Computed values

With r²SCAN+D3(BJ), we obtain for AgTi4 (No. 166) a DOS within ~0.2 eV of EF of 1.210 states/eV per atom.

Calculations on In2Ga2BSb5 (No. 160) with PBEsol yield a DOS within ~0.2 eV of EF of 0.097 states/eV per atom.